Compound  Symmetry  Method  Remark  Structural energy difference relative to the P21 form [meV atom⁻¹]
HfZrO₄  P2₁/c, #14  DFT-PBEsol  -  64.78
zinc-blende SiGe  -  DFT (r2SCAN)  -  2.73
KNbCl6  I-4m2  MS2  doubtful: it includes the strain energy of another functional's geometry  2.68
SiO₂  I4₁/amd, #141  MACE-MPA-0 (machine-learned potential)  -  264.8